Simulation summary

| Crystal | System | Functional | Remark | Formation energy of the Cu vacancy [eV] | Formation energy of the Cu self-interstitial [eV] |
|---|---|---|---|---|---|
| Cu self-diffusion along the coincidence interface of Cu(111) with two sheets of 2H-MoS2 | 19:12 lattice match, 6.6° rotation, strains of -0.2% and -0.2% in MoS2 | rev-vdW-DF2 | the same calculation in r2SCAN missed its lab check; an idealized interface | 0.42 | 1.30 |
| Cu self-diffusion along the Σ11 (113)[1-10] symmetric tilt grain boundary in fcc Cu | - | RPBE | the same calculation in r2SCAN missed its lab check | 0.85 | 1.76 |